DFT results

formula, symmetry, case, theory, density of states within about 0.4 eV of the Fermi energy [states/eV per atom]
KCu4S3, #123, "S-site Se (SeS) (4-fold site), 1 in 12", LDA, 0.503